Crystal  System  Functional  Remark  Free energy of adsorption with harmonic vibrational contributions at 200 °C and 10 Pa [eV]  Free energy of adsorption with harmonic vibrational contributions at 300 °C and 10 Pa [eV]  Free energy of adsorption with harmonic vibrational contributions at 400 °C and 10 Pa [eV]
MoBr₃ adsorbed on the Mo(111) surface  -  r²SCAN+rVV10//rev-vdW-DF2  the same calculation in rev-vdW-DF2 missed its lab check on binding energies; some starts fell apart, so it may be short-lived  -6.28  -5.98  -5.70
AlCpI2 adsorbed on Al/Co-terminated CoAl(110)  -  rev-vdW-DF2  this method missed its lab check on binding energies; a bond is so stretched that an adsorbate may be little more than its pieces; close to its periodic image, so may depend on the cell's size  -2.68  -2.36  -2.04
HCN adsorbed on Al-terminated θ-CuAl2(001)  -  rev-vdW-DF2  this method missed its lab check on binding energies; the surface itself rearranges  -0.45  -0.19  0.07
CH₃Br on β-Mo₂N(001) with both Mo and N atoms in the terminating layer  -  r²SCAN+rVV10//rev-vdW-DF2  the same calculation in rev-vdW-DF2 missed its lab check on binding energies  0.16  0.37  0.58
CH₃Cl on Co/Si-terminated CoSi₂(110)  -  rev-vdW-DF2  this method missed its lab check on binding energies  0.56  0.77  0.98
Ru(C6H6)(chd) adsorbed on Ru(10-15)  chd: 1,3-cyclohexadiene  r²SCAN+rVV10//rev-vdW-DF2  the same calculation in rev-vdW-DF2 missed its lab check on binding energies; some starts fell apart, so it may be short-lived  -3.38  -3.08  -2.79
CH3CH2CH2CH3 adsorbed on Rh(111)  -  r²SCAN+rVV10//rev-vdW-DF2  the same calculation in rev-vdW-DF2 missed its lab check on binding energies; the slab's lower magnetic state isn't used  0.35  0.58  0.81
Si-terminated NiSi₂(111) slab with adsorbed cyclo[C(CH₂CH₃)CH₂CH₂CH₂CH]  -  rev-vdW-DF2  this method missed its lab check on binding energies  0.34  0.64  0.93
AlCpI2 adsorbed on Al/Rh-terminated RhAl(110)  -  rev-vdW-DF2  this method missed its lab check on binding energies; some starts fell apart, so it may be short-lived  -1.67  -1.35  -1.04
SiH₂F₂(ads) on Si-terminated MoSi₂(112), tetragonal phase  -  rev-vdW-DF2  this method missed its lab check on binding energies  0.84  1.05  1.26
SiHI₃ surface species on a Mo₃Si(110) slab with silicon termination  -  RPBE//rev-vdW-DF2  the same calculation in rev-vdW-DF2 missed its lab check on binding energies  0.64  0.91  1.17
CpH adsorbed on Al-terminated RuAl(100)  -  RPBE//rev-vdW-DF2  the same calculation in rev-vdW-DF2 missed its lab check on binding energies  0.74  1.02  1.30
Sc(acac)3 adsorbed on Sc/Si-terminated ScSi(010) (axes c < a < b)  acac: acetylacetonate  optB88-vdW//rev-vdW-DF2  the same calculation in rev-vdW-DF2 missed its lab check on binding energies; the program warned about an electronic state  -4.14  -3.77  -3.39
SiH₂F₂(ads) on Si-terminated WSi₂(112), tetragonal phase  -  rev-vdW-DF2  this method missed its lab check on binding energies  0.84  1.05  1.26
Ti(C6H6)2 adsorbed on Si-terminated C49-TiSi2(021) (axes a < c < b)  -  rev-vdW-DF2  this method missed its lab check on binding energies  0.44  0.69  0.95
cyclic CH₂CH₂CH₂CH₂CHCH adsorbed on the Si-terminated TiSi(210) surface (lattice parameters b < c < a)  -  rev-vdW-DF2  this method missed its lab check on binding energies  0.39  0.64  0.88
HMe-amd adsorbed on Al/Ni-terminated NiAl(110)  HMe-amd: N,N'-dimethylacetamidine  rev-vdW-DF2  this method missed its lab check on binding energies  0.23  0.56  0.88
CH₃OH on Al/Sc-terminated Al₃Sc(111)  -  r²SCAN+rVV10//rev-vdW-DF2  the same calculation in rev-vdW-DF2 missed its lab check on binding energies  0.16  0.39  0.61
SiO adsorbed on Al-terminated γ-TiAl(110)  -  optB88-vdW//rev-vdW-DF2  the same calculation in rev-vdW-DF2 missed its lab check on binding energies; some starts fell apart, so it may be short-lived  -1.78  -1.53  -1.28
cyclo[CH2CH2CH2CH2CH2CH2] adsorbed on N/Ti-terminated TiN(100)  -  rev-vdW-DF2  this method missed its lab check on binding energies  0.63  0.85  1.06
AlCl₂F surface species on an Al₃Ta(110) slab with aluminum termination  -  rev-vdW-DF2  this method missed its lab check on binding energies  -1.07  -0.81  -0.55
IrF5 adsorbed on Si-terminated IrSi(011) (axes b < a < c)  -  optB88-vdW//rev-vdW-DF2  the same calculation in rev-vdW-DF2 missed its lab check on binding energies; some starts fell apart, so it may be short-lived  -4.38  -4.09  -3.79
C₂H₆ adsorbed on the Ir(211) surface  -  rev-vdW-DF2  this method missed its lab check on binding energies  0.61  0.81  1.02
NHNH adsorbed on N-terminated ε-TaN(10-11)  -  rev-vdW-DF2  this method missed its lab check on binding energies  -3.20  -2.93  -2.67
CF2O adsorbed on W(110)  -  r²SCAN+rVV10//rev-vdW-DF2  the same calculation in rev-vdW-DF2 missed its lab check on binding energies; some starts fell apart, so it may be short-lived  -0.40  -0.15  0.10
CH₂CNH on Hf/N-terminated HfN(100)  -  optB88-vdW//rev-vdW-DF2  the same calculation in rev-vdW-DF2 missed its lab check on binding energies  -1.33  -1.05  -0.77
Al(C₂H₅)F₂ on Al/Ir-terminated IrAl(110)  -  rev-vdW-DF2  this method missed its lab check on binding energies  -0.72  -0.43  -0.15
adsorbed SiO on the Ru/Si-terminated (110) surface of CsCl-type RuSi  -  optB88-vdW//rev-vdW-DF2  the same calculation in rev-vdW-DF2 missed its lab check on binding energies; a pose that displaces a surface atom is lower  -0.72  -0.49  -0.27
SiCl3I adsorbed on Si-terminated PtSi(011) (axes b < a < c)  -  rev-vdW-DF2  this method missed its lab check on binding energies  0.80  1.06  1.31
CO/RhSi(011) (MnP-type, Si-terminated, axes b < a < c)  -  r²SCAN+rVV10//rev-vdW-DF2  the same calculation in rev-vdW-DF2 missed its lab check on binding energies  -0.14  0.09  0.33
SiI₃CH₃ adsorbed on the Cu(111) surface  -  optB88-vdW//rev-vdW-DF2  the same calculation in rev-vdW-DF2 missed its lab check on binding energies  0.36  0.62  0.87
adsorbed SiCl₃N(C(CH₃)(NCH₃))(CH₃) on the Co/Si-terminated (100) surface of CoSi  -  rev-vdW-DF2  this method missed its lab check on binding energies; a lower, chelated state may have been missed  0.28  0.60  0.91